First-principles data

r2SCAN meta-GGA gives fluorine at the Σ13 (431)[-111] symmetric tilt boundary of body-centered cubic Mo (area per solute atom of 1.01 nm²) (remark: not checked against measurements) a free-surface segregation energy from a substitutional site in bulk Mo (negative if bound) (solute left where the cleavage finds it) of -5.34 eV.